Calculated properties

hydrogen-terminated silicon (100)-(2×1) with one hydrogen atom at each end of every dimer, band of the skeletal bend at CH bonded to two C (mixed with the C-C stretch of CH bonded to two C; 2 modes per cell) at the reacting site after the step Si-H* + SiPh(OMe)3 → Si-SiPh(OMe)2* + MeOH, 1.2 nm² surface cell; DFT-PBEsol (remark: the product may have lower forms); intensity-weighted mean harmonic frequency: 1014 cm^-1
amorphous indium-gallium oxide (2:1 In:Ga), H atom (neighbours In at 1.86 Å (which has 6 O), In at 2.11 Å (3 O); nearest O at 2.47 and 2.62 Å) at an O vacancy with one H 2.6 Å away (charge -1; as H on metal; the missing O was bonded to 2 In and 1 Ga; the metals nearest to the vacant site are In at 1.4 Å, In at 1.9 Å, Ga at 2.2 Å, In at 3.4 Å and In at 3.4 Å); DFT-r2SCAN (remark: such values missed their lab check, which had only other elements; a learned potential made the glass; metals trap two of the electrons, and in HSE06 such forms are almost never as stable as charge +1); NQCC C_Q for ²H: 0.040 MHz; EFG asymmetry parameter η: 0.19
zircon-type HfSiO<sub>4</sub>, (F<sub>O</sub> + H<sub>i</sub>) complex, charge -1, spin 1/2, about C1 symmetry, nucleus: Hf with 7 O at 2.16 to 2.34 Å and 1 F at 2.26 Å, with the most spin; DFT-HSE06 (remark: hardly checked against measurements for such a metal; this charge is never the stable one; the orbital term is left out, and may be large; the isotropic part lacks core polarization); ¹⁷⁷Hf isotropic hyperfine parameter a<sub>iso</sub>: -32.1 MHz; dipolar ¹⁷⁷Hf hyperfine coupling constant T (A∥ = a<sub>iso</sub> + 2T): -14.8 MHz
dicobalt hexacarbonyl tert-butylacetylene adsorbed on bare GaN(10-10), intact molecule, surface coverage 0.55 nm^-2; RPBE-D3//r2SCAN+rVV10 (remark: not checked against measurements; at best metastable, as a reacted form is lower in r2SCAN+rVV10); adsorbate binding energy E<sub>b</sub> (more negative = stronger binding): -3.20 eV
clean (-111) face of HfO<sub>2</sub> in the monoclinic phase, W atom (in Cl5W; bonded to 5 Cl, and to O of the surface) of reacted WCl6 (split into Cl5W (on Hf and O) and Cl (on Hf)), surface concentration Γ = 0.76 nm⁻²; r2SCAN ΔSCF on r2SCAN+rVV10 geometries (remark: not checked against measurements; other products may be lower; less sure for a transition metal in a compound); W 4f7/2 binding-energy shift excluding final-state relaxation, relative to W coordinated to 6 Cl in gaseous WCl<sub>6</sub>: -0.82 eV
amorphous Si4O5N2, one NH3 molecule, at one cell's bottleneck, in a ring of 8 Si, 3 N and 5 O atoms, centred 2.03 Å from the nearest atom of the undisturbed glass, closest contact H to O 1.94 Å; PBE0-D3(BJ) on r2SCAN+rVV10 geometries (remark: not checked against measurements; a learned potential made the glass; a lower path may be missing); gas permeation barrier, taken as the maximum insertion energy along the easiest path through the glass with respect to the free gas: 1.47 eV; migration energy E<sub>m</sub> (deepest site to the peak of the lowest-barrier path across the glass): 2.31 eV
rutile SnO<sub>2</sub>, Co<sub>Sn</sub> defect, lowest formation energy configuration for each q; DFT-HSE06 (remark: the supercell may bias an open shell's anisotropy; not checked against measurements); slope of the defect formation energy versus biaxial strain in the (001) plane (tensile positive) for charge state 0: 153 meV/%; strain derivative of the defect formation energy under uniaxial tension along [100], charge state 0: 32 meV/%
amorphous phase of Si<sub>2</sub>N<sub>2</sub>O, reaction Si-N + H2S → Si-SH + H-N of one molecule with one Si-N bond, averaged over 3 representative bonds; r2SCAN+rVV10 (remark: barely checked against measurements; a learned potential made the glass; probably about 0.2 eV too low, to judge by coupled cluster on molecules; many such bonds gave no path; at some sites the attacked bond doesn't fully break); saddle-point energy (isolated molecule + pristine glass taken as zero): 3.94 eV; barrier to reaction from the molecule's energetically most favourable state beside the bond: 2.98 eV
OH-terminated amorphous InGaZnO<sub>4</sub> (6.9 OH nm⁻²), band of the O-C stretch of CH2 bonded to C and O (mixed with the C-C stretch of CH3 bonded to C; 2 modes per cell) at the reacting site after the step O-H* + Si(OEt)4 → O-Si(OEt)3* + EtOH, 1.2 nm² surface cell; DFT-PBEsol (remark: one small patch, and a learned potential made the glass; the product may have lower forms); mean bond distance of the stretching bonds: 1.438 Å
atomic B on the W(100) surface, 1.2 B atoms/nm², most stable site; rev-vdW-DF2 (remark: this method missed its lab check on pure metals); B adsorbate formation energy relative to BH<sub>3</sub>(g) less 3/2 H<sub>2</sub>(g) (negative means exothermic): -2.49 eV
reaction of the OH⁻ anion with In(OH)<sub>2</sub>(H<sub>2</sub>O)–PH<sub>2</sub> (model compound for InP) that cleaves the In–P linkage in water, 1 M etchant, +3 explicit H2O, hydrolytic cleavage; PBE0-D3(BJ)/SMD//B3LYP-D4 (remark: this method missed its lab check; includes the metal's uptake of water; the metal may hold too few waters); free energy of TS1 with respect to the isolated reactants, In-P rupture, 25 °C: 72.7 kJ/mol; intermediate Gibbs energy measured from the separated reactants, with the bond broken and no new group other than water on the metal, 25 °C: 59.1 kJ/mol
amorphous oxide with a metal composition of In:Ga:Zn = 1:4:1, O atom (bonded to 1 In and 2 Ga at 1.83 to 2.20 Å), defect-free, melt-quenched sample 6; r2SCAN with semicore states (remark: such values missed their lab check; a learned potential made the glass); C_Q (e²qQ/h) of ¹⁷O: 5.25 MHz
the aqueous reaction NH2OH + SiH3(GeH3) → GeH2(ONH2)(SiH3) + H2, undissociated molecules at 1 mol/L in pure water, no explicit solvent; ωB97M-V/C-PCM//B3LYP-D4 (remark: checked against only a few measurements); ΔG<sub>rxn</sub> at 25 °C: 11.7 kJ/mol
layered hexagonal (held flat) AlN with Mg on 25% of the cation sites and Zr on 25% of the cation sites, with the dopants filling whole columns along c, fully relaxed Al<sub>24</sub>Mg<sub>12</sub>Zr<sub>12</sub>N<sub>48</sub> supercell; DFT-r2SCAN (remark: not checked against measurements); energy relative to the wurtzite phase: 73.9 meV per formula unit
non-crystalline Si<sub>3</sub>N<sub>4</sub> with surface concentrations [NH<sub>2</sub>] = 4.3 nm⁻² and [NH] = 4.3 nm⁻², etch step (*N)2(*NH)Si(NH2) + HF(g) + NH3(g) → (*N)(*NH)SiF(NH2) + *NH + NH3(g) (HF breaking the Si-N back bond (to *N), with NH3 as the proton's relay), at the Si atom initially coordinated to four N atoms at 1.71, 1.71, 1.81 and 1.85 Å, breaking the 1.81 Å bond, 1.16 nm² supercell; r2SCAN+rVV10 (remark: this method missed its lab check on barriers; a lower path may exist; a proton is already shared or passed in the adsorbed state; its edge-sharing tetrahedra may be unusually reactive; one patch of a glass that a learned potential made; one site of one small amorphous model; the surface is metastable, as it has a lower form); activation energy from the adsorbed state: 2.03 eV
β-Ga<sub>2</sub>O<sub>3</sub>, Hg<sub>Ga</sub> defect, charge state 0, total spin 1/2, Ga site with CN = 6 (avg. Ga–O 2.00 Å), point group ≈ C1; PBEsol on HSE06 geometries; net spin magnetization summed over all Ga sites: 0.01 electrons; net spin magnetization summed over all Hg sites: 0.25 electrons; net spin magnetization summed over all O sites: 0.74 electrons
amorphous indium-zinc oxide (1:5 In:Zn), Zn atom (bonded to 4 O; 3.10 Å from the defect) at an O vacancy holding one H (charge -1; as H on metal; the missing O was bonded to 2 In and 1 Zn; nearest metals In at 1.7 Å, Zn at 1.8 Å, In at 2.6 Å, Zn at 2.8 Å and In at 3.0 Å); DFT-r2SCAN (remark: not checked against measurements; a learned potential made the glass; it may ionize in a larger cell; metals trap two of the electrons, and in HSE06 such forms are almost never as stable as charge +1; without the cell's charged background, about 0.2 eV higher per unit of positive charge; with the core hole its sign may differ); initial-state Zn 1s core-level binding energy shift relative to the Zn average in the defect-free film: -0.31 eV; initial-state chemical shift of the Zn 1s XPS binding energy from the same atom's defect-free value: -0.06 eV
gaseous IrF6, name: iridium hexafluoride; G0W0@ωB97X-D3(BJ)//ωB97X-D3(BJ) (remark: not checked against measurements); negative of the energy of occupied level 1 relative to vacuum, counted from the highest, degenerate levels grouped: 13.8 eV; negative of the energy of occupied level 2 relative to vacuum, counted from the highest, degenerate levels grouped: 15.0 eV; negative of the energy of occupied level 3 relative to vacuum, counted from the highest, degenerate levels grouped: 15.8 eV; negative of the energy of occupied level 4 relative to vacuum, counted from the highest, degenerate levels grouped: 16.5 eV; negative of the energy of occupied level 5 relative to vacuum, counted from the highest, degenerate levels grouped: 17.1 eV; negative of the energy of occupied level 6 relative to vacuum, counted from the highest, degenerate levels grouped: 17.5 eV
H<sub>2</sub>(ads) → 2 H(ads) on Al-terminated Al<sub>3</sub>Ta(110), C precoverage 10.0 nm⁻², supercell area of 1.4 nm²; r2SCAN+rVV10//rev-vdW-DF2 (remark: not checked against measurements; the surface itself rearranges; the layer rearranges into a lower form than its reference; may include a further rebuilding of the surface; the products may have a lower form, or attract); reaction energy E<sub>rxn</sub>, non-interacting separate adsorbates: -1.00 eV
the reaction RhCl(CO)2* → RhCl(CO)* + CO* on Rh(211) precovered with 7.5 CO per nm², 1.07 nm² cell; harmonic transition-state theory on r2SCAN+rVV10//rev-vdW-DF2 (remark: the same calculation in rev-vdW-DF2 missed its lab check on clean surfaces' barriers; the saddle has no imaginary mode on a rigid slab; any barrier to entering the layer is left out; the saddle is mainly another motion than the bond's breaking; the slab's lower magnetic state isn't used; may be too fast, as any rise to the separated fragments isn't counted); log₁₀ of the reaction probability per gas-surface collision at 300 °C, without blocking by the layer: 0.0
*Al(CH<sub>3</sub>)<sub>3</sub>F → *Al(CH<sub>3</sub>)<sub>3</sub> + *F on the Al/Ru-terminated RuAl(110) facet; RPBE//rev-vdW-DF2 (remark: this method puts whole depositions too far uphill; a bond is so stretched that an adsorbate may be little more than its pieces); reaction energy E<sub>rxn</sub>, non-interacting separate adsorbates: -0.14 eV
TiBr<sub>4</sub>* + SiI<sub>3</sub>* → TiBr<sub>3</sub>* + SiBrI<sub>3</sub>* on Si-terminated TiSi(210), indexed in the b < c < a setting; harmonic transition-state theory on rev-vdW-DF2 (remark: this method missed its lab check on barriers; an adsorbate has partly split; close to its periodic image, so may depend on the cell's size); log10 of the forward rate constant in s⁻¹ at 200 °C, per site at unit coverages: 0.2; log10 of the forward rate constant in s⁻¹ at 300 °C, per site at unit coverages: 2.4; log10 of the forward rate constant in s⁻¹ at 400 °C, per site at unit coverages: 3.9; log10 of the backward rate constant in site⁻¹ s⁻¹ at 300 °C and unit coverages: 5.8
the reaction Ti(N(CH3)2)2Cl2* → Ti(N(CH3)2)2Cl* + Cl* on Al-terminated Al3Ti(110) precovered with 17.1 H per nm², 1.4 nm² cell; harmonic transition-state theory on r2SCAN+rVV10//rev-vdW-DF2 (remark: the same calculation in rev-vdW-DF2 missed its lab check on clean surfaces' barriers; the barrier may be far too high, as the path may not begin at the reactant's lowest pose; the layer rearranges into a higher form than its reference, and a lower one may exist; the search may have missed a lower arrangement of the layer; any barrier to entering the layer is left out; may be too fast, as any rise to the separated fragments isn't counted); log₁₀ of the reaction probability per gas-surface collision at 300 °C, without blocking by the layer: -0.1
bare rutile GeO<sub>2</sub>(110), ordered monolayer of the alcohol C12H26O (R-OH → RO* + H*, R = dodecyl, H* on a surface anion), packing density 4.2 molecules/nm², 3 per supercell; r2SCAN+rVV10 on rev-vdW-DF2 geometries (remark: not checked against measurements; sensitive to the slab's thickness; protons moved, so the layer isn't quite the equation's product); SAM formation energy per molecule vs the unfunctionalized surface and gas-phase precursor (negative if exothermic): -2.41 eV